First-principles data

compound & space group & case & method & remark & result \\
\hline
monoclinic Al3 In1 P2 Sb2 & Cm & (001) in-plane biaxial strain of +2%, no out-of-plane cell relaxation & HSE06 & without LO-TO splitting & ω_max(Γ) 404 cm⁻¹ \\
rhombohedral cobalt trifluoride (CoF3) & R-3c & - & r²SCAN & - & magnetic moment 1.00 μB per atom \\